Crystal	Symmetry	Method	Directionally averaged Drude plasma energy [eV]
FIn4O6	P-43m	r2SCAN+rVV10, from the Fermi surface	2.25
half-Heusler CoNbSb	F-43m	r2SCAN, from the Fermi surface	3.02